Computed values

Ga8N3P3Sb2 (P1), oxygen atom occupying a nitrogen lattice site (site 3 of 3), site fraction 1/6
functional: HSE
remark: doubtful: the cell isn't fully relaxed
electronic DOS in a window of about ±0.4 eV centered on the Fermi energy: 0.074 states/eV per atom

TaMoSiC3 (Cm)
functional: PBEsol+DMFT
highest long-lived on-site d-electron moment in the paramagnetic (PM) phase: 0.289 μ_B
largest instantaneous d-shell magnetic moment: 1.764 μ_B
m*/m_band: 1.161

Li2H4O2BrI (Pmm2), neutral missing hydrogen atom (site 1 of 2), supercell size: 40 atoms
functional: HSE
theoretical largest energy gap near the Fermi level: 2.723 eV
theoretical energy of the lowest unoccupied state relative to the highest occupied state: 1.958 eV
M_tot per cell: 1 μ_B
maximum site-projected spin moment: 0.397 μ_B

Sn4SiGe3 (Pm), neutral antisite silicon on the germanium sublattice (next to 1 Si and 3 Sn), supercell size: 32 atoms
functional: HSE
theoretical energy of the lowest unoccupied state relative to the highest occupied state: 0.105 eV

copper indium telluride (CuInTe2) (I-42d), lead atom occupying an indium lattice site, site fraction 1/8
functional: HSE
remark: doubtful: it includes the strain energy of another functional's geometry
substitutional energy: 1.18 eV

barium niobium iridium oxide (Ba2NbIrO6) (Fm-3m), potassium atom occupying a barium lattice site, site fraction 1/8
functional: HSE
remark: doubtful
M_tot per cell: 1 μ_B

Ir3ZnGa2 (P4/mmm), Ni substituting for Zn, 1 in 4
functional: GGA-PBEsol
substitutional energy: 0.96 eV

calcium copper arsenide (CaCu2As2) (P-3m1), germanium atom occupying an arsenic lattice site, site fraction 1/18
functional: PET-MAD-S 1.6 (machine-learned potential)
substitutional energy: 0.95 eV